Simulation summary

Formula, Space group, Functional, Remark, Energy of mixing from Rb4HCl3 and Rb4HI3 in the Cmmm structure [meV/atom]
Cl1 H1 I2 Rb4, Cmmm, AM05, doubtful: it includes the strain energy of another functional's geometry, 30.97